First-principles data

crystal  space group  theory  Debye temperature from elastic constants [K]
rhombohedral Y₂SbSe  R3̄m, no. 166  DFT (LDA)  308.6